Calculated properties

[r²SCAN+rVV10] monoclinic KCdPS4 [P21/m, no. 11]: mean Bader charge (K) = 0.85 e, mean Bader charge (Cd) = 1.07 e, mean Bader charge (P) = 1.63 e, mean Bader charge (S) = -0.89 e
[r2SCAN] orthorhombic Zr6Fe2Ir [Immm, no. 71]: mean Bader charge (Zr) = 1.05 e, mean Bader charge (Fe) = -1.73 e, mean Bader charge (Ir) = -2.81 e
[r2SCAN] monoclinic Ca2Pt2ZnSn3 [Cm, no. 8]: mean Bader charge (Ca) = 1.39 e, mean Bader charge (Pt) = -1.53 e, mean Bader charge (Zn) = 0.14 e, mean Bader charge (Sn) = 0.05 e
[r²SCAN+rVV10] orthorhombic CsGdMnSe3 [Cmcm, no. 63]: mean Bader charge (Cs) = 0.81 e, mean Bader charge (Gd) = 1.85 e, mean Bader charge (Mn) = 1.03 e, mean Bader charge (Se) = -1.23 e
[r2SCAN] Sc2MnIr3 [P63/mmc]: mean Bader charge (Sc) = 1.63 e, mean Bader charge (Mn) = 0.60 e, mean Bader charge (Ir) = -1.28 e
[r2SCAN] orthorhombic Hf3Pd2Si3 [Cmcm, no. 63]: mean Bader charge (Hf) = 1.47 e, mean Bader charge (Pd) = -1.12 e, mean Bader charge (Si) = -0.72 e
[r2SCAN] orthorhombic Cr6RhIr5 [Immm, no. 71]: mean Bader charge (Cr) = 0.93 e, mean Bader charge (Rh) = -0.67 e, mean Bader charge (Ir) = -0.98 e
[r²SCAN+U] monoclinic FeTi(PO4)2 [P21/m, no. 11]: mean Bader charge (Fe) = 1.57 e, mean Bader charge (Ti) = 2.44 e, mean Bader charge (P) = 3.88 e, mean Bader charge (O) = -1.47 e
[r²SCAN+rVV10] rhombohedral Tl4Y3BiTe8 [R-3m, no. 166]: mean Bader charge (Tl) = 0.49 e, mean Bader charge (Y) = 1.86 e, mean Bader charge (Bi) = 0.87 e, mean Bader charge (Te) = -1.05 e
[r2SCAN] orthorhombic MgPtSn2 [Cmcm, no. 63]: mean Bader charge (Mg) = 1.56 e, mean Bader charge (Pt) = -1.85 e, mean Bader charge (Sn) = 0.14 e
[r²SCAN+rVV10] monoclinic Ba12Pt5As [C2/m, no. 12]: mean Bader charge (Ba) = 0.88 e, mean Bader charge (Pt) = -1.74 e, mean Bader charge (As) = -1.84 e
[r2SCAN] TiV2Ir [F-43m]: mean Bader charge (Ti) = 1.31 e, mean Bader charge (V) = 0.64 e, mean Bader charge (Ir) = -2.60 e